alpha-AlF3 (01-12) slab with one surplus AlF3 formula unit on the surface, ligand transfer F* + HCl → Cl* + HF, which hands Cl to the added Al atom (originally bonded to 5 F), 1.92 nm² cell; rev-vdW-DF2//r²SCAN+rVV10 (remark: r2SCAN+rVV10 missed its lab check on barriers; a higher saddle may lie on the way; the barrier may be largely the molecule's release from another site); E_a from the adsorbed state: 1.49 eV; E_TS relative to the separated reactants: 0.58 eV; reverse reaction barrier with the products still adsorbed: 0.46 eV
a-In–Ga–Zn–O with cation ratio In:Ga:Zn = 2:1:1, O atom (bonded to 2 In and 1 Ga; 2.73 Å from the defect) at interstitial H (charge +1; as a hydroxyl; nearest metals Ga at 2.4 Å, In at 2.5 Å, Zn at 2.6 Å, In at 2.6 Å and Zn at 3.0 Å); r2SCAN (remark: such values missed their lab check; a learned potential made the glass); nuclear quadrupole coupling constant C_Q of ¹⁷O: 4.09 MHz; η_Q: 0.47
a-HfO2 (6.7 OH/nm²), reaction O-[C6H15Si]* + HfCp(NMe2)3 → O-Hf(C5H5)(NMe2)2* + [C6H15Si]NMe2 (HfCp(NMe2)3 = (cyclopentadienyl)tris(dimethylamido)hafnium) at a full inhibitor layer of butyl(dimethylamino)dimethylsilane (bound by SiMe2(nBu)(NMe2) + H* → SiC6H15* + C2H7N; 2.5 per nm²), 1.19 nm² cell, gas at 10 Pa; transition-state theory on r²SCAN+rVV10 (remark: not checked against measurements; from a constrained structure, not a true saddle; one patch of a glass that a learned potential made; the final products' energy is unknown; with estimated vibrations); log10 of the site-normalised net rate (s⁻¹) at 150 °C, parallel reactions not considered: -51.2; log10 of the site-normalised net rate (s⁻¹) at 250 °C, parallel reactions not considered: -42.8; log10 of the site-normalised net rate (s⁻¹) at 350 °C, parallel reactions not considered: -37.1
amorphous silicon nitride with 20 at.% incorporated H (SiN:H, simulated as Si44N62H26), reaction Si-H + HF → Si-F + H2 of one molecule with one Si-H bond, at one 1.48 Å bond picked for a low transition state, with the attacked Si bonded to H at 1.48, N at 1.71, N at 1.76 and N at 1.79 Å, and the leaving H to 1 Si, in the product; r²SCAN+rVV10 (remark: the glass is a bond-switching model); distance between the attacked Si and the F of the molecule: 1.64 Å
bare (0001) surface of α-Al2O3, ordered monolayer of the sulfonic acid C10H5F17O3S (R-SO3H → RSO3* + H*, R = 1H,1H,2H,2H-perfluorodecyl, H* on a surface anion); BEEF-vdW on rev-vdW-DF2 geometries (remark: not checked against measurements; a small difference, which magnifies errors); reaction energy ΔE_r per molecule inserted into the monolayer (from 2.56 to 3.41 molecules/nm², negative if downhill): -3.1 eV
clean Cu(111), inhibitor layer of p-toluidine (bound by toluidine → C7H8N* + ½ H2), 1.48 nm² cell; r²SCAN+rVV10 (remark: this method missed its lab check on layers' densities and losses); differential reaction energy per molecule between coverages of 0 and 0.7 nm⁻²: -0.64 eV; differential reaction energy per molecule between coverages of 0.7 and 1.3 nm⁻²: -0.56 eV; differential reaction energy per molecule between coverages of 1.3 and 2 nm⁻²: -0.51 eV; differential reaction energy per molecule between coverages of 2 and 2.7 nm⁻²: -0.37 eV; differential reaction energy per molecule between coverages of 2.7 and 3.4 nm⁻²: -0.59 eV; differential reaction energy per molecule between coverages of 3.4 and 4 nm⁻²: -0.50 eV
hcp Ru(10-10) with one surface Ru vacancy per cell, cut with its top layer 0.78 Å above the next, 92 Å² surface cell; r²SCAN + Boltzmann transport (remark: this method missed its lab check); diffusivity of surface scattering, 1 - p (0 if perfectly specular): 0.690; surface-scattering contribution to the resistivity–thickness product per surface, thick-film limit, averaged over current directions: 4.66 μΩ cm nm; resistivity increase due to surface scattering times film thickness, per surface, for thick films carrying current along [1-210]: 6.06 μΩ cm nm; resistivity increase due to surface scattering times film thickness, per surface, for thick films carrying current along [0001]: 3.26 μΩ cm nm; effective diffuse-scattering area per defect: 21.7 Å²; Δ(ρt) relative to the clean surface, per defect per nm²: 1.47 μΩ cm nm
H-passivated Si(110) with a single H bonded to every outermost Si atom, reaction AsH3 → AsH2* + H* (opening one of the surface's Si-Si bonds), 1.25 nm² cell; r²SCAN+rVV10; newly formed As-Si bond length in the product: 2.38 Å; newly formed H-Si bond length in the product: 1.50 Å
Al-doped HfO2/SiO2 on Si(001), O atom (bonded to 1 Si at 1.63 Å and 2 Hf at 2.20 to 2.24 Å; 0.6 Å into the amorphous SiO2 from the SiO2/HfO2 interface nearest the channel's lower face) in a stack; PBEsol ΔSCF on HSE06 geometries (remark: atoms' shifts narrowly missed their lab check; one small model of the interface); ΔE_B(O 1s) relative to the average inside the amorphous SiO2 on the upper channel face: -0.31 eV; initial-state contribution to the O 1s core-level shift relative to the mean line position inside the amorphous SiO2 on the upper face of the channel: 0.43 eV; final-state shift ΔE_final(O 1s) from the mean line inside the a-SiO2 on the upper channel surface: -0.74 eV
gaseous CHCCCH, 10 Pa in 100 Pa of N2; unimolecular rate theory on PBE0-D3(BJ) (remark: the same calculation in ωB97M-V missed its lab check on main-group rates; faster routes may be missing); upper-limit log10 k_tot (k_tot in s⁻¹), single-step unimolecular dissociation, all channels, 100 °C: -57.1; upper-limit log10 k_tot (k_tot in s⁻¹), single-step unimolecular dissociation, all channels, 200 °C: -41.4; upper-limit log10 k_tot (k_tot in s⁻¹), single-step unimolecular dissociation, all channels, 300 °C: -31.1; upper-limit log10 k_tot (k_tot in s⁻¹), single-step unimolecular dissociation, all channels, 400 °C: -24.0
intermetallic LaNiZn (#189), r2SCAN structure; r²SCAN with spin–orbit coupling; ballistic conductance per unit area across the (0001) plane: 0.605 ×10¹⁵ S/m²; ballistic conductance per unit area across the (10-10) plane: 0.400 ×10¹⁵ S/m²; ballistic conductance per unit area across the (11-20) plane: 0.400 ×10¹⁵ S/m²; ballistic conductance per unit area across the (10-11) plane: 0.582 ×10¹⁵ S/m²
gaseous OSiMe3, name: trimethylsiloxyl radical; binary-encounter-Bethe (BEB) theory on Hartree-Fock orbitals with an ωB97M-V threshold; total electron-impact ionization cross section at the peak: 12.5 Å²
gas-phase dissociative electron attachment e⁻ + Si(OH)(OtBu) → Si(OtBu)⁻ + OH; ωB97M-V//ωB97X-D3(BJ) (remark: not checked against measurements); thermochemical threshold at 0 K: 5.06 eV
wurtzite AlN (P63mc), Ga on Al's site next to O on N's site, charge -1, atom: Ga with 3 N at 2.04 to 2.06 Å, part of the defect; PBEsol ΔSCF on r²SCAN geometries (remark: such values missed their lab check, which had only other elements); Ga 2p core-level binding energy shift relative to substitutional Ga on the Al site in charge state 0: -1.46 eV
yttrium zinc germanide YZnGe (#194), r2SCAN structure; PBEsol; average Fermi velocity: 5.63 ×10⁵ m/s
tetragonal (P42/nmc) HfO2 with Ba on 3.12% of the cation sites and compensating vacancies on 1.56% of the O sites, clamped to the polar phase's (111) plane at -1% biaxial strain, in its own lowest orientation, one quasi-random Hf31BaO63 cell; HSE06 on r²SCAN+rVV10 geometries (remark: not checked against measurements; the tetragonal cell is distorted, and is tetragonal only on average); computed band-gap energy (counting any defect levels): 6.00 eV
Cl atom transfer from adsorbed SiCl2OH to the Si-terminated Mo3Si(110) surface, leaving SiClOH*; RPBE//rev-vdW-DF2 (remark: not checked against measurements); reaction energy at infinite separation of the adsorbed species: 0.23 eV
bare RuAl(110), Si atom (in SiH; bonded to H, and to 2 Ru of the surface) of reacted SiH2 (split into SiH (on Ru) and H (on Ru)), coverage 1.00 per nm²; r²SCAN ΔSCF on r²SCAN+rVV10 geometries (remark: its lab check passed, but had no case like this; other products may be lower); Si 2p3/2 binding energy (referenced to the Fermi level, calibrated to one measured line): 99.17 eV
F-covered Pt(111) surface (atomic F adlayer), 1.29 nm² cell; harmonic free energies on rev-vdW-DF2 (remark: rough, and ignores reactions); equilibrium adlayer density at 200 °C in 10 Pa F2: 14.8 per nm²; equilibrium adlayer density at 300 °C in 10 Pa F2: 14.8 per nm²; equilibrium adlayer density at 400 °C in 10 Pa F2: 14.8 per nm²
Ir(111) with a quarter monolayer of O adsorbed at fcc hollows in a (2×2) pattern, Cl atom (bonded to Ta; Cl-Ta 2.34 Å) of intact adsorbed TaCl5, coverage 0.98 per nm²; r²SCAN ΔSCF on r²SCAN+rVV10 geometries (remark: its lab check passed, but had no case like this; at best metastable, as a reacted form is lower; a bond of the surface opens); Cl 2p3/2 binding energy (referenced to the Fermi level, calibrated to one measured line): 197.47 eV
perovskite-type SrTiO3, (110) film at +0.5% biaxial strain, space group P1; r²SCAN+rVV10 (remark: not checked against measurements; its symmetry isn't settled); ⟨Sr–X⟩ bond length: 2.748 Å; minimum Sr bond distance d_min: 2.638 Å; effective number of nearest neighbors around Sr: 11.6; maximum atomic displacement of Sr relative to its ideal position: 0.06 Å; ⟨Ti–X⟩ bond length: 1.950 Å; minimum Ti bond distance d_min: 1.893 Å
unsupported 8-cation-layer ZrO2 (110) slab cleaved from the monoclinic P21/c phase, bare; HSE06 on r²SCAN+rVV10 geometries (remark: not checked against measurements; the k-mesh can miss a band edge); electron affinity measured from the bulk E_C to the mean of the two surface vacuum levels: 1.52 eV
Cr on W's site beside an adatom of H in free-standing monolayer 2H-WS2; HSE06 (remark: such values missed their lab check); donor level (0/+) above E_v: 0.16 eV; donor level (0/+) below E_c: 2.20 eV; vacuum-referenced (+1/0) charge transition level: -5.96 eV; acceptor level (−/0) above E_v: 1.74 eV; acceptor level (−/0) below E_c: 0.62 eV; vacuum-referenced (0/-1) charge transition level: -4.37 eV
Zn in place of one Ru atom 2.2 Å below the Ru/Si-terminated CsCl-type RuSi(110) surface; r²SCAN+rVV10 on rescaled rev-vdW-DF2 geometries (remark: the same calculation in rev-vdW-DF2 missed its lab check on pure metals); Zn_Ru defect formation energy with chemical potentials from solid Zn and solid Ru: 2.34 eV; energy change on moving the impurity to this site from an equivalent site 4.2 Å below the surface: -0.76 eV
Si2N2O (#36), H_i center, net spin 0 μB at charge +1 and 1 μB at charge 0; DD-r²SCAN (remark: a lower electronic state was found; one charge is never the lowest (negative U); such values missed their lab check); reorganization energy in charge state +1, from the optimized geometry of charge state 0: 5.25 eV
zinc indium gallium oxide ZnInGaO4 (#160), Ti_i center; r2SCAN (remark: the spin is unsure; a lower state may be missing); unpaired-electron count n_unp at a net charge of +3: 1
porous low-k organosilicate glass (SiCOH) with two methyl groups per three Si atoms (simulated as Si27C18O45H54), one N2 molecule, at one cell's lowest site, centred 2.96 Å from the nearest atom of the undisturbed glass, closest contact N to H 2.82 Å; PBE0-D3(BJ) on r²SCAN+rVV10 geometries (remark: not checked against measurements; the glass is a bond-switching model); insertion energy (from the gas phase, negative when bound): -0.20 eV
gas-phase dissociative ionization e⁻ + SnMe2F → SnMeF + CH3⁺ + 2 e⁻; ωB97M-V//ωB97X-D3(BJ) (remark: not checked against measurements); thermochemical threshold at 0 K: 11.05 eV
alpha-quartz SiO2, (P_Si + H_i) complex, charge +1, spin 1/2, about C1 symmetry, nucleus: H with 1 O at 0.96 Å, part of the defect, 3.22 Å from the atom with the most spin; HSE06 (remark: this charge is never the stable one); isotropic hyperfine constant a of the ¹H nucleus: -0.02 MHz; electron–nuclear dipolar coupling A_dip of ¹H (A∥ = A_iso + 2A_dip): 1.31 MHz; spin density integrated over the atom's Voronoi cell: 0.001 electrons
SiBr2I2_ad → SiBrI2_ad + Br_ad on TiSi2(021) (C49 phase, Si termination, axes b > c > a); harmonic transition-state theory on optB88-vdW//rev-vdW-DF2 (remark: the same calculation in rev-vdW-DF2 missed its lab check on barriers; the surface itself rearranges; an adsorbate has partly split; the path may rise further; only an estimate, as no saddle converged); log10 of the backward rate constant in site⁻¹ s⁻¹ at 300 °C and unit coverages: -0.2
the gas-phase dissociative electron attachment e⁻ + AlH2(hmds) → AlH2 + hmds⁻, hmds: bis(trimethylsilyl)amido; r²SCAN-D4//ωB97X-D3(BJ) (remark: not checked against measurements); thermochemical threshold at 0 K: 2.03 eV
reaction Ni(CH2CHCH2)(Cp)* + H* → Ni(Cp)* + CH3CHCH2* on Ni(111); harmonic transition-state theory on r²SCAN+rVV10//rev-vdW-DF2 (remark: the same calculation in rev-vdW-DF2 missed its lab check on barriers; the path may rise further; a much lower path may exist; only an estimate, as no saddle converged); log10 of the forward rate constant in site⁻¹ s⁻¹ at 200 °C and unit coverages: 0.2; log10 of the forward rate constant in site⁻¹ s⁻¹ at 300 °C and unit coverages: 2.3; log10 of the forward rate constant in site⁻¹ s⁻¹ at 400 °C and unit coverages: 3.8; log10 of the backward rate constant in site⁻¹ s⁻¹ at 300 °C and unit coverages: -8.9